formula; space group; theory; volume [Å³ per atom]
Mg3Zn2Te5; I-4m2; PET-OMat-S (machine-learned potential); 32.5
YBiV₂O₈; I4̄m2; PBEsol; 13.7